Relaxed structures from a DFT study of the gas-phase protolysis RuF5 + (CH3)3CNH2 → Ru((CH3)3CNH)F4 + HF

They can include metastable forms and fragments. Learned potentials proposed many of the starting structures.

A free molecule (4 C, 4 F, 10 H, 1 N and 1 Ru atoms, doublet), relaxed in ωB97X-D3(BJ):
20
pbc="F F F"
Ru 0.093 1.617 1.68
C 0.301 -1.596 0.457
H -0.02 -2.526 -0.036
H -0.243 -1.49 1.404
H 1.379 -1.668 0.667
C 0.006 -0.412 -0.471
C -1.496 -0.251 -0.733
H -2.045 -0.142 0.212
H -1.865 -1.145 -1.258
H -1.69 0.629 -1.366
C 0.781 -0.539 -1.787
H 0.594 0.324 -2.445
H 1.864 -0.624 -1.606
H 0.454 -1.446 -2.317
N 0.51 0.829 0.17
H 1.236 1.355 -0.326
F -1.231 2.812 1.363
F -1.225 0.375 2.268
F 1.404 2.893 1.143
F 1.194 1.002 2.98

A free molecule (4 C, 4 F, 10 H, 1 N and 1 Ru atoms, quartet), relaxed in ωB97X-D3(BJ):
20
pbc="F F F"
Ru 0.942 -1.492 1.599
C -0.798 -0.8 -1.18
H -1.291 -1.498 -0.491
H -0.027 -1.348 -1.74
H -1.551 -0.423 -1.888
C -0.187 0.386 -0.433
C 0.468 1.362 -1.422
H 1.227 0.852 -2.033
H -0.303 1.773 -2.091
H 0.943 2.206 -0.896
C -1.224 1.107 0.438
H -1.661 0.42 1.175
H -0.768 1.956 0.971
H -2.031 1.496 -0.203
N 0.926 -0.076 0.426
H 1.537 0.665 0.767
F -0.883 -1.708 1.848
F 1.021 -0.407 3.109
F 0.872 -2.881 0.372
F 2.789 -1.591 1.673

The reactants' complex (4 C, 5 F, 11 H, 1 N and 1 Ru atoms, quartet), relaxed in ωB97X-D3(BJ):
22
pbc="F F F"
Ru 0.968 -2.183 0.081
F 2.497 -1.38 -0.572
F -0.643 -2.731 0.799
F 1.731 -2.245 1.766
F 1.515 -3.873 -0.333
F 0.158 -1.968 -1.561
C -1.722 0.201 -0.355
H -2.257 -0.087 0.563
H -1.649 -0.679 -1.006
H -2.319 0.969 -0.869
C -0.344 0.775 -0.029
C -0.477 2.002 0.882
H 0.51 2.409 1.154
H -1.036 2.794 0.362
H -1.023 1.757 1.808
C 0.452 1.127 -1.285
H 1.457 1.496 -1.025
H -0.071 1.925 -1.832
H 0.561 0.26 -1.949
N 0.43 -0.256 0.754
H -0.068 -0.455 1.622
H 1.328 0.142 1.027
